compound  space group  case  functional  result
trigonal In3 Ni2  No. 164  -  DFT (PBEsol)  density of states within about 0.2 eV of the Fermi level 0.370 states/eV per atom
orthorhombic Pt1 Ti1  No. 51  keeping the TiAu lattice  DFT (PBE)  density of states within about 0.2 eV of the Fermi level 1.356 states/eV per atom; mean Fermi velocity 2.488 10⁵ m/s; Drude plasma energy (mean over directions) 4.126 eV; resistivity times mean free path, ρλ (mean over directions) 9.032 10⁻¹⁶ Ω m²
Pt2Si3  P63/mmc  +1% uniaxial strain along [1-100]  DFT (PBE)  density of states within about 0.2 eV of the Fermi level 0.307 states/eV per atom; energy relative to the unstrained cell 0.322 meV/atom; uniaxial stress, positive in tension 0.728 GPa
orthorhombic Mo2 Nb1 Ta1 W2  No. 38  -1.6% isotropic strain within the (100) plane  DFT (PBEsol)  density of states within about 0.2 eV of the Fermi level 0.471 states/eV per atom; energy relative to the unstrained cell 13.37 meV/atom; mean in-plane stress, positive in tension -8.286 GPa